Computed values

Compound & Symmetry & System & Method & Electron affinity (EA) [eV] \\
\hline
CsNa2F3 & Immm & (010) surface, 11.4 Å film & r²SCAN & 0.55 \\
CdCu$_2$SiS$_4$ & No. 121 & (100) facet, d$_{slab}$ = 8.1 Å & LDA & 5.55 \\